Au2RuCl6 (C2/c) was studied in r²SCAN+rVV10, where its average QTAIM charge of Au equals 0.38 e, its average QTAIM charge of Ru equals 1.34 e and its average QTAIM charge of Cl equals -0.35 e. BaSr3Ni (I4mm, tetragonal) was studied in r²SCAN+rVV10, where its average QTAIM charge of Ba equals 0.65 e, its average QTAIM charge of Sr equals 0.58 e and its average QTAIM charge of Ni equals -2.39 e. Within r2SCAN meta-GGA, Y12Ni5Ga (Immm, orthorhombic) is found to have an average QTAIM charge of Y of 1.07 e, an average QTAIM charge of Ni of -2.08 e and an average QTAIM charge of Ga of -2.44 e. Within r2SCAN meta-GGA, LaNi4P3 (P4/mmm, tetragonal) is found to have an average QTAIM charge of La of 1.57 e, an average QTAIM charge of Ni of 0.15 e and an average QTAIM charge of P of -0.72 e.